{"compound": "Ta3NbV2C6", "space_group": "P3m1, #156", "method": "HSE12", "density of states N(E) averaged over approximately EF ± 0.4 eV [states/eV per atom]": 0.283}
{"compound": "SnGe13", "space_group": "P1, #1", "method": "N12", "density of states N(E) averaged over approximately EF ± 0.4 eV [states/eV per atom]": 0.045}
{"compound": "Fr3RbAg4", "space_group": "Pmmm, #47", "method": "BEEF-vdW", "density of states N(E) averaged over approximately EF ± 0.4 eV [states/eV per atom]": 0.083}
{"compound": "MoRu3Al2", "space_group": "P4/mmm, #123", "method": "r2SCAN", "density of states N(E) averaged over approximately EF ± 0.4 eV [states/eV per atom]": 0.583}
{"compound": "Mn3Si4", "space_group": "I4/mmm, #139", "method": "PBEsol", "density of states N(E) averaged over approximately EF ± 0.4 eV [states/eV per atom]": 0.628, "spin polarisation in the vicinity of the Fermi level [%]": -13.89, "max. atomic spin moment ms [Bohr magnetons]": 0.352}
{"compound": "HfCoNiSi3", "space_group": "R3m", "method": "HSE06", "density of states N(E) averaged over approximately EF ± 0.4 eV [states/eV per atom]": 0.274}
{"compound": "Ta4InC2P", "space_group": "P-6m2", "system": "neutral P-on-C antisite, 32-atom cell", "method": "r2SCAN", "density of states N(E) averaged over approximately EF ± 0.4 eV [states/eV per atom]": 0.367}
{"compound": "CaCuF6", "space_group": "R-3, #148", "system": "neutral hydrogen in an interstitial position, 32-site supercell", "method": "LDA", "density of states N(E) averaged over approximately EF ± 0.4 eV [states/eV per atom]": 0.357, "spin polarisation in the vicinity of the Fermi level [%]": 51.46, "total spin magnetic moment of the cell [Bohr magnetons]": 4.973, "max. atomic spin moment ms [Bohr magnetons]": 0.602}
{"compound": "Ni3In", "space_group": "P63/mmc", "method": "mBEEF", "density of states N(E) averaged over approximately EF ± 0.4 eV [states/eV per atom]": 0.682, "spin polarisation in the vicinity of the Fermi level [%]": -41.55, "max. atomic spin moment ms [Bohr magnetons]": 0.428}
{"compound": "Ba4PdCuZn2", "space_group": "P-6m2, #187", "system": "gallium substituting for zinc (next to 3 Pd), site fraction 1/8", "method": "PBEsol", "density of states N(E) averaged over approximately EF ± 0.4 eV [states/eV per atom]": 0.845}
{"compound": "Ru9Ir7", "space_group": "P3m1, #156", "system": "palladium substituting for ruthenium (site 7 of 9), 11.1% Pd doping", "method": "r2SCAN", "density of states N(E) averaged over approximately EF ± 0.4 eV [states/eV per atom]": 0.941}
{"compound": "Hf2Nb4CN5", "space_group": "P3m1, #156", "system": "neutral hafnium vacancy (next to 6 N), 48-site supercell", "method": "r2SCAN+SOC", "density of states N(E) averaged over approximately EF ± 0.4 eV [states/eV per atom]": 0.235}
{"compound": "BaSrPdAg", "space_group": "F-43m", "system": "Ni substituting for Ag, 1 in 8", "method": "HSEsol", "density of states N(E) averaged over approximately EF ± 0.4 eV [states/eV per atom]": 0.428}
{"compound": "Ca2TaPt3Ge4", "space_group": "P-4m2, #115", "method": "PBEsol", "density of states N(E) averaged over approximately EF ± 0.4 eV [states/eV per atom]": 0.415}
{"compound": "CaLaNi4In2", "space_group": "Pmm2", "method": "BLYP", "density of states N(E) averaged over approximately EF ± 0.4 eV [states/eV per atom]": 0.731}
{"compound": "CoIr3Pt4Si4", "space_group": "I-42m", "method": "LDA", "density of states N(E) averaged over approximately EF ± 0.4 eV [states/eV per atom]": 0.563}
{"compound": "Ti5Al2C3", "space_group": "R-3m", "system": "Sn substituting for Ti (site 3 of 3), 1 in 20", "method": "LDA", "density of states N(E) averaged over approximately EF ± 0.4 eV [states/eV per atom]": 0.366}
{"compound": "TaSn2", "space_group": "I4/mcm", "system": "neutral Sn-on-Ta antisite, 24-atom cell", "method": "HSEsol", "density of states N(E) averaged over approximately EF ± 0.4 eV [states/eV per atom]": 0.445}
{"compound": "La5Ru2", "space_group": "P-1, #2", "method": "PBEsol", "density of states N(E) averaged over approximately EF ± 0.4 eV [states/eV per atom]": 0.994}
{"compound": "NbRh", "space_group": "P4/mmm, #123", "system": "palladium substituting for rhodium, 6.25% Pd doping", "method": "PBEsol", "density of states N(E) averaged over approximately EF ± 0.4 eV [states/eV per atom]": 0.825}
{"compound": "Pd3In", "space_group": "Pm-3m, #221", "system": "platinum substituting for indium, 25% Pt doping", "method": "BEEF-vdW", "density of states N(E) averaged over approximately EF ± 0.4 eV [states/eV per atom]": 0.954}
{"compound": "TaPd7", "space_group": "C2/m, #12", "system": "neutral palladium vacancy (next to 12 Pd), 32-site supercell", "method": "PBEsol", "density of states N(E) averaged over approximately EF ± 0.4 eV [states/eV per atom]": 0.675}
{"compound": "Ca2InGaN2", "space_group": "P4mm", "system": "neutral Ga-on-N antisite (next to 1 Ga), 24-atom cell", "method": "HISS", "density of states N(E) averaged over approximately EF ± 0.4 eV [states/eV per atom]": 0.161}
{"compound": "MgAuCu2", "space_group": "P4/mmm, #123", "system": "neutral copper vacancy, 32-site supercell", "method": "r2SCAN+SOC", "density of states N(E) averaged over approximately EF ± 0.4 eV [states/eV per atom]": 0.304}